W-on-Al substitutional defect at a CsCl-type NiAl Σ5 (210)[001] symmetric tilt CSL boundary, 2.73 solute atoms per nm² / DFT (r2SCAN) / shortest W-Ni distance: 2.48 Å / shortest W-Al distance: 2.82 Å / Bader charge of the W solute: -0.17 e / expansion normal to the boundary, relative to the clean one: -0.02 Å